First-principles data

At the rev-vdW-DF2 level, adsorbed CCCH₂CH(O)CC on W(110) shows a d(C_ads–W_surf), shortest of 1.98 Å, a d(O_ads–W_surf), shortest of 2.12 Å, a d_max(C-C) within the adsorbate of 1.53 Å and a d(C–O) in the adsorbate of 1.48 Å.